crystal & system & functional & remark & infrared band strength per cell, summed over the two in-plane axes [km/mol] \\
\hline
α-cristobalite SiO2(101) with 4.9 single silanols per nm² & band of the antisymmetric Si-O stretch of O bonded to two Si and Y (one mode per cell) at the reacting site before the step Y-O-H* + HfCl4 → Y-O-HfCl3* + HCl (earlier: YCp3 binds at O-H and loses Cp as CpH, then H2O replaces the grafted group's Cp with OH, releasing CpH (twice)), 1.6 nm² cell & PBEsol & not checked against measurements; one OH had gained or lost an atom beforehand, which the equation doesn't show; rough, from few k-points & 630 \\